DFT results

Within r2SCAN ΔSCF on r2SCAN+rVV10 geometries, an O atom (in a molecule with no bond to the surface; bonded to C and Si; accepting an H bond from O; one of 2 alike) of intact adsorbed SiMe2(OMe)2 on α-cristobalite SiO2(101) with 4.9 single silanols per nm² (coverage 0.61 per nm²) (remark: not checked against measurements) is found to have a core-level O 1s binding-energy shift (relative to O bonded to C and Si in gaseous SiMe2(OMe)2) of 0.47 eV, an initial-state part of the O 1s shift (relative to O bonded to C and Si in gaseous SiMe2(OMe)2) of 1.29 eV and a final-state (screening) part of the O 1s shift (relative to O bonded to C and Si in gaseous SiMe2(OMe)2) of -0.82 eV.
Substitutional silver on the hafnium site (Ag_Hf) in monoclinic hafnium dioxide (charge +2, spin 1/2, about C1 symmetry, nucleus: O with 3 Hf at 2.15 to 2.21 Å, with the most spin) was studied in r2SCAN on HSE06 geometries (remark: in a test radical the isotropic part was over 25% off the all-electron value), where its ¹⁷O hyperfine coupling (A_xx + A_yy + A_zz)/3 equals -86.1 MHz and its anisotropic ¹⁷O hyperfine coupling constant b (A∥ = a + 2b) equals -106 MHz.